Crystal & Case & Theory & Remark & Result \\
\hline
ZnO (P63mc) with Ti on 2.78% of the Zn sites (1.2×10²¹ cm⁻³) & periodic array of neutral dopants, at the undoped r2SCAN lattice, site symmetry 3m & r2SCAN & not checked against measurements & average Ti nearest-neighbor distance 1.845 angstrom; shortest bond length around Ti 1.843 angstrom; longest Ti nearest-neighbor bond length 1.846 angstrom; Ti off-centering distance 0.01 angstrom; mean nearest-neighbour distance at the substitution site in the pristine host 1.973 angstrom \\
P6₃mc phase of ZnO with 2.08% of its zinc atoms replaced by titanium (8.8×10²⁰ cm⁻³) & neutral dopants in a periodic supercell, lattice constants fixed at the undoped r2SCAN values, 3m site symmetry & r2SCAN & not checked against measurements & average Ti nearest-neighbor distance 1.844 angstrom; shortest bond length around Ti 1.843 angstrom; longest Ti nearest-neighbor bond length 1.844 angstrom; Ti off-centering distance 0.00 angstrom; mean nearest-neighbour distance at the substitution site in the pristine host 1.973 angstrom \\
InGaZnO4 (space group R3m) doped with 3.1×10²¹ cm⁻³ Ti on 25% of the In sites & crystal with Ga and Zn in separate layers, periodic array of neutral dopants, at the undoped r2SCAN lattice, site symmetry 3m & r2SCAN & not checked against measurements & average Ti nearest-neighbor distance 2.086 angstrom; shortest bond length around Ti 2.075 angstrom; longest Ti nearest-neighbor bond length 2.097 angstrom; Ti off-centering distance 0.02 angstrom; spin magnetic moment per dopant atom 0.80 μ_B; mean nearest-neighbour distance at the substitution site in the pristine host 2.188 angstrom \\